{"formula": "CHCHCHCHCH on Ru(0001)", "xc": "rev-vdW-DF2", "shortest bond from adsorbate C to surface Ru [Å]": 2.04, "shortest bond from adsorbate H to surface Ru [Å]": 1.89, "C-H bond length within the adsorbate [Å]": 1.18, "longest C-C bond length within the adsorbate [Å]": 1.44}
{"formula": "CH2C(ads) → CHC(ads) + H(ads) on Si-terminated NiSi2(111)", "xc": "rev-vdW-DF2", "remark": "this method missed its lab check", "activation barrier from the adsorbed reactant [eV]": 1.49}
{"formula": "the reaction Ta(HN(CH3)2)(N(CH3)2)2(NH2)* → Ta(N(CH3)2)2(NH2)* + HN(CH3)2* on N-terminated ε-TaN(10-11)", "xc": "r²SCAN+rVV10//rev-vdW-DF2", "remark": "this method puts whole depositions too far uphill", "reaction energy (each species adsorbed separately) [eV]": -1.04}
{"formula": "non-crystalline HfO2 with 6.7 surface OH groups per square nanometer", "case": "reaction SiMe2(nBu)(NMe2) → SiMe2(nBu)* + NMe2* (SiMe2(nBu)(NMe2) = butyl(dimethylamino)dimethylsilane), in-plane cell area 1.19 nm²", "xc": "r²SCAN+rVV10", "remark": "one patch of a glass that a learned potential made", "Si-O distance at the transition state (a bond that the reaction forms) [Å]": 1.76, "N-Hf distance at the transition state (a bond that the reaction forms) [Å]": 2.24, "Si-N distance at the transition state (a bond that the reaction breaks) [Å]": 2.64, "lower bound on the transition state's imaginary frequency [cm-1]": 90}
{"formula": "H-capped silicon (100)-(2×1) surface, one H on each atom of the dimers", "case": "reaction SiH3Me → SiH2Me* + H* (opening one of the surface's Si-Si bonds; SiH3Me = methylsilane), in-plane cell area 1.18 nm²", "xc": "optB88-vdW//r²SCAN+rVV10", "remark": "not checked against measurements", "reaction energy (from the separated reactants to the adsorbed products) [eV]": -0.36}
{"formula": "polar Pca2₁ phase of Hf0.5Zr0.5O2 with 3.12 cat.% Be and compensating vacancies on 1.56% of O sites", "case": "coherently strained (111) film, 0% biaxial, disorder represented by one Zr16Hf15BeO63 quasirandom cell, single ferroelectric domain, 1-axis long, 3-axis parallel to the fluorite-referenced polarization", "xc": "r²SCAN", "remark": "not checked against measurements", "elastic constant C44 [GPa]": 85, "elastic constant C55 [GPa]": 76, "elastic constant C66 [GPa]": 112}
{"formula": "the aqueous cleavage of the Si-N bond of Si(NHSiH3)(OH)2-NHSiH3 (a cluster model of silicon nitride) by OH⁻", "case": "3 further explicit waters, etchant at 1 mol/L, associative path", "xc": "ωB97M-V/SMD//B3LYP-D4", "remark": "this method missed its lab check", "Gibbs energy of the product complex relative to the separated reactants (25 °C) [kJ/mol]": -33.9}
{"formula": "sapphire (Al2O3)", "case": "N substitutional on O neighboring a F substitutional on O (N_O–F_O), minimum-energy configuration at every charge state", "xc": "r²SCAN", "remark": "not checked against measurements", "lowest principal value of the elastic dipole (positive if it expands the crystal) (charge 0) [eV]": 3.6, "middle principal value of the elastic dipole (positive if it expands the crystal) (charge 0) [eV]": 6.7, "highest principal value of the elastic dipole (positive if it expands the crystal) (charge 0) [eV]": 8.5}
{"formula": "Cu", "sg": "Fm-3m", "case": "P on Cu's site at the 1/2⟨110⟩ edge dislocation, Burgers vector 1/2⟨110⟩, line along ⟨112⟩, glide plane (111), one defect per 8.7 Å of line", "xc": "GGA-PBEsol", "remark": "the same calculation in r2SCAN missed its lab check", "binding energy to the dislocation (positive if they attract) [eV]": 0.28}
{"formula": "hafnon (HfSiO4)", "case": "Si vacancy (V_Si), charge +1, spin 3/2, about Cs symmetry, nucleus: O with 1 O at 1.31 Å and 2 Hf at 2.15 to 2.79 Å, 5.59 Å from the atom with the most spin", "xc": "r²SCAN on HSE06 geometries", "remark": "this charge is never the stable one; a lower, rearranged state exists; the state is in doubt; the ground state is unsure; in a test radical the isotropic part was over 25% off the all-electron value", "isotropic ¹⁷O hyperfine coupling a [MHz]": -20.9, "axial ¹⁷O hyperfine coupling b (A∥ = a + 2b) [MHz]": -27.4}
{"formula": "Si(001) 2×1 surface, H-terminated away from the reaction site, with one C atom immediately beneath the site", "case": "reaction Ge2H6(g) → GeH3* + GeH3* (dissociative adsorption) at the two atoms of one dimer (bare Si and bare Si), in-plane supercell area 2.36 nm²", "xc": "transition-state theory on r²SCAN+rVV10", "remark": "this method missed its lab check on barriers; a lower path may exist", "log10 of the rate constant of crossing the barrier in s⁻¹ (from the adsorbed state, 800 °C)": 8.1, "log10 of the rate constant of crossing the barrier in s⁻¹ (from the adsorbed state, 1000 °C)": 8.7}
{"formula": "amorphous In-Ga-Zn oxide (In:Ga:Zn = 3:1:1)", "case": "O atom (bonded to 3 In and 1 Zn at 2.06 to 2.36 Å), defect-free, quenched sample 1", "xc": "r²SCAN with semicore states", "remark": "such values missed their lab check; a learned potential made the glass", "quadrupole coupling C_Q of ¹⁷O [MHz]": 2.07}
{"formula": "As on Se's site in free-standing monolayer 1T-ZrSe2", "xc": "rev-vdW-DF2", "remark": "a shallow level, mostly set by the cell's size; depends on the cell's size; one charge is never the lowest in HSE06 (negative U); such values missed their lab check", "transition level above valence band (0/-1) [eV]": 0.18, "transition level below conduction band (0/-1) [eV]": 0.28, "transition level relative to the vacuum level (0/-1) [eV]": -5.58}
{"formula": "HfF4(100)", "case": "reaction Hf* + 4 F* + 4 C2H6(g) → Hf vacancy + Hf(C2H5)4(g) + 4 HF(g) at a top Hf atom (originally bonded to 6 F), 1.52 nm² cell", "xc": "HSE06-D3(BJ)//r²SCAN+rVV10", "remark": "r2SCAN+rVV10 missed its lab check on which materials etch", "overall reaction energy per atom removed [eV]": 12.91}
{"formula": "one Rh atom on a free-standing h-BN monolayer with a four-atom vacancy (one B atom plus its three nearest neighbors removed)", "xc": "rev-vdW-DF2 on r²SCAN+rVV10 geometries", "remark": "the same calculation in r2SCAN+rVV10 missed its lab check", "binding energy (at its deepest site, against the free atom, positive if bound) [eV]": 4.74, "energy relative to an adatom on the pristine sheet (at its deepest site) [eV]": -3.41}
{"formula": "Si–N bond-breaking reaction of Si(NH2)3-NH2 (a cluster representing silicon nitride) with F⁻ and NH4⁺ in water", "case": "associative mechanism, 3 additional explicit waters, preformed etchant complex at 1 mol/L", "xc": "DLPNO-CCSD(T)/CBS//B3LYP-D4 plus ωB97M-V/SMD solvation", "remark": "this method missed its lab check; ωB97M-V's Si-N barriers are far below those from measured etch rates", "Gibbs energy barrier at 25 °C (largest rise from the reactants or any minimum reached first) [kJ/mol]": 42.5, "log10 of the Eyring rate per bond in s⁻¹ (25 °C, 1 mol/L of preassociated etchant)": 5.3}